[DFT (r2SCAN)] TaPtCuZn (F-43m), Mn substituting for Pt, 1 in 8: electronic DOS in a window of about ±0.4 eV centered on the Fermi energy = 0.478 states/eV per atom